Calculated properties

compound & case & method & remark & log10 of the forward rate constant in s⁻¹ (200 °C) & log10 of the forward rate constant in s⁻¹ (300 °C) & log10 of the forward rate constant in s⁻¹ (400 °C) & log10 of the reaction probability per collision from the gas (300 °C, if the layer doesn't block it) \\
\hline
reaction Ru(tmm)(CO)3* → Ru(tmm)(CO)2* + CO* on Ru(0001) precovered with 7.5 NH per nm² & 1.59 nm² cell, tmm: trimethylenemethane & harmonic transition-state theory on r2SCAN+rVV10//rev-vdW-DF2 & the same calculation in rev-vdW-DF2 missed its lab check on clean surfaces' barriers; the barrier may be too high, as the path starts above the reactants' lowest state; an earlier saddle may be higher; may be too fast, as any rise to the separated fragments isn't counted & 6.9 & 8.1 & 9.0 & 0.0 \\